Q: What does rev-vdW-DF2//r²SCAN+rVV10 give for the reaction O-H* + HfCp2Cl2 → O-Hf(C5H5)2Cl* + HCl (first ligand exchange) on α-cristobalite SiO<sub>2</sub>(101) with single silanols (one OH per surface Si) at 4.9 per nm² (1.63 nm² surface cell) (remark: not checked against measurements)?
A: The energy of adsorption before reaction, with negative values for bound states is -0.79 eV, the overall reaction energy, from separated reactants to separated products is -0.17 eV, the overall reaction energy at the best site found, separated reactants to separated products is -0.42 eV, the energy of the adsorbed products relative to the separated reactants, before desorption is -0.65 eV and the desorption energy of the gas-phase product is 0.48 eV.

Q: What does rev-vdW-DF2//r²SCAN+rVV10 give for the reaction P(SiH3)3(g) + Cl* → P(SiH3)2* + SiH3Cl(g) (exchange with a surface group; the two bonds swap partners) at a surface Si atom on Cl-covered Si(111) (1.15 nm² cell) (remark: not checked against measurements)?
A: The energy change on reactant adsorption (adsorbed minus separated) is -0.36 eV, the energy of the separated products relative to the separated reactants is 0.50 eV, the reaction energy ΔE<sub>r</sub> before product desorption, referenced to the separated reactants is 0.23 eV and the E<sub>des</sub> of the gas-phase product is 0.27 eV.

Task: estimate the rev-vdW-DF2//r²SCAN+rVV10 result for the etch step Cl2(g) → Cl (held as an anion, near the surface but with no covalent bond to it) + Cl (on the site's own Ge and its neighbour Ge), with the surface's Ge-Ge parted (the first reaction of Cl2 near the Ge-Ge back bond of (*Ge)2(*GeCl)GeCl) on Ge(100)-(2×1), with one Cl on each dimer atom (1.28 nm² cell) (remark: not checked against measurements).
Answer: energy of adsorption before the reaction step (negative if bound) -0.17 eV and ΔE<sub>rxn</sub> (separated reactants → product) -0.19 eV

Q: What does HSE06-D3(BJ)//r²SCAN+rVV10 give for the reaction PH3(g) + Cl* → PH2* + HCl(g) (exchange with a surface group; the two bonds swap partners) at a surface Ge atom next to Ge on Si(001) surface with a 2×1 surface unit cell and Cl termination (2.36 nm² surface cell) (remark: not checked against measurements)?
A: The energy of adsorption before reaction, with negative values for bound states is -0.17 eV, the overall reaction energy, from separated reactants to separated products is 0.07 eV and the energy of the adsorbed products relative to the separated reactants, before desorption is 0.33 eV.

Q: What does rev-vdW-DF2//r²SCAN+rVV10 give for the ligand transfer F* + HCOOH → HCOO* + HF, which hands HCOO to the added Al atom (originally bonded to 5 F) on alpha-AlF<sub>3</sub> (01-12) slab with one surplus AlF<sub>3</sub> formula unit on the surface (1.92 nm² surface cell) (remark: not checked against measurements)?
A: The energy of adsorption before the reaction step (negative if bound) is -1.88 eV, the ΔE from separated reactants to adsorbed products, prior to desorption is -0.85 eV and the reaction energy ΔE = E(separated products) − E(separated reactants), lowest-energy surface structure found is -0.20 eV.

Q: What does rev-vdW-DF2//r²SCAN+rVV10 give for the reaction N2H4 → NH2* + NH2* (dissociative adsorption) on clean Ir(111) (1.02 nm² surface cell) (remark: not checked against measurements)?
A: The energy of adsorption before reaction, with negative values for bound states is -1.59 eV, the reaction energy ΔE, separated reactants → product is -1.69 eV and the energy of the product at the best site found, relative to the separated reactants is -2.43 eV.

Task: estimate the r²SCAN+rVV10 result for the reaction N-H* + SiH2(NEt2)2 → N-SiH2(NEt2)* + HNEt2 (first ligand exchange) on β-Si<sub>3</sub>N<sub>4</sub>(0001) substrate with reactive-site densities of 6.0 NH<sub>2</sub>/nm² and 6.0 NH/nm² (1.50 nm² surface cell) (remark: not checked against measurements).
Answer: energy of adsorption before reaction, with negative values for bound states -0.66 eV, overall reaction energy, from separated reactants to separated products -0.46 eV, overall reaction energy at the best site found, separated reactants to separated products -0.53 eV, energy of the adsorbed products relative to the separated reactants, before desorption -0.80 eV and desorption energy of the gas-phase product 0.33 eV